Ti4CN3 (Pm-3m), neutral Ti vacancy, site 1a at 0 0 0, Ti-rich | r2SCAN | formation energy: 3.35 eV
orthorhombic FeCo6Al5 (Cmmm, No. 65), neutral vacancy on the cobalt sublattice (VCo), 8n site at (0, 0.17, 0.25), Co-rich conditions | r2SCAN | formation energy: 1.52 eV
Ti5C4N (Immm), neutral N vacancy, N-rich | r2SCAN | formation energy: 2.87 eV
tetragonal YZnSn2 (P4/nmm, No. 129), neutral vacancy on the zinc sublattice (VZn), μ_Zn at the Zn-rich limit | r2SCAN | formation energy: 0.51 eV
cubic InGa7As8 (F-43m, No. 216), neutral vacancy on the arsenic sublattice (VAs), Wyckoff 16e, x = 0.13, y = 0.13, z = 0.13, arsenic-rich growth conditions | r2SCAN | formation energy: 2.92 eV
orthorhombic YCoGa (Pnma, No. 62), neutral vacancy on the gallium sublattice (VGa), μ_Ga at the Ga-rich limit | r2SCAN (remark: ends as Co on Ga's site beside a vacancy of Co) | formation energy: 2.77 eV
chalcopyrite CdGeP2 (I-42d), neutral Cd vacancy, Cd-rich | r2SCAN | formation energy: 2.78 eV
rhombohedral nickel carbide, neutral vacancy on the nickel sublattice (VNi), μ_Ni at the Ni-rich limit | r2SCAN | formation energy: 1.49 eV
antiperovskite Sc3InN, neutral vacancy on the nitrogen sublattice (VN), μ_N at the N-rich limit | r2SCAN | formation energy: 5.30 eV
Sc3SnB (Pm-3m), neutral B vacancy, B-rich | r2SCAN | formation energy: 1.35 eV
monoclinic Gd3BiO3 (C2/m, No. 12), neutral vacancy on the bismuth sublattice (VBi), μ_Bi at the Bi-rich limit | r2SCAN | formation energy: 3.08 eV
rhombohedral Gd6IrO12 (R-3, No. 148), neutral vacancy on the iridium sublattice (VIr), μ_Ir at the Ir-rich limit | r2SCAN | formation energy: 8.82 eV
chalcopyrite Ga2AsP (I-42d, No. 122), neutral vacancy on the phosphorus sublattice (VP), μ_P at the P-rich limit | r2SCAN | formation energy: 3.86 eV
orthorhombic BaZnTe2O7 (Ama2, No. 40), neutral vacancy on the barium sublattice (VBa), μ_Ba at the Ba-rich limit | r2SCAN | formation energy: 10.96 eV
CaTi5O11 (Pnma), neutral Ca vacancy, Ca-rich | r2SCAN | formation energy: 9.53 eV
cubic Cd8Te7Se (F-43m, No. 216), neutral vacancy on the selenium sublattice (VSe), μ_Se at the Se-rich limit | r²SCAN+rVV10 | formation energy: 3.24 eV
monoclinic BaCo(PO4)2 (C2/m, No. 12), neutral vacancy on the oxygen sublattice (VO), O-rich chemical potentials, position 4i, (x, y, z) = (0.32, 0, 0.88) | r²SCAN+U | formation energy: 0.74 eV
tetragonal Be2GeSiAs4 (I-4, No. 82), neutral vacancy on the silicon sublattice (VSi), μ_Si at the Si-rich limit | r2SCAN (remark: ends as As on Si's site beside a vacancy of As) | formation energy: 2.54 eV
tetragonal DyRh2Si2 (I4/mmm, No. 139), neutral vacancy on the silicon sublattice (VSi), μ_Si at the Si-rich limit | r2SCAN | formation energy: 3.29 eV
NiAs-type barium oxide (P6_3/mmc, No. 194), neutral vacancy on the oxygen sublattice (VO), μ_O at the O-rich limit | r2SCAN | formation energy: 6.14 eV
monoclinic Y8Rh5C12 (C2/m, No. 12), neutral vacancy on the carbon sublattice (VC), C-rich chemical potentials, position 4i, (x, y, z) = (0.17, 0, 0.35) | r2SCAN | formation energy: 1.11 eV
trigonal AlGeP (P3m1, No. 156), neutral vacancy on the germanium sublattice (VGe), 1a site (0, 0, 0.74), Ge-rich conditions | r2SCAN | formation energy: 2.79 eV
rhombohedral SrAg4Sb2 (R-3m, No. 166), neutral vacancy on the strontium sublattice (VSr), μ_Sr at the Sr-rich limit | r2SCAN | formation energy: 3.13 eV
chalcostibite copper antimony disulfide, neutral vacancy on the antimony sublattice (VSb), μ_Sb at the Sb-rich limit | r²SCAN+rVV10 | formation energy: 1.55 eV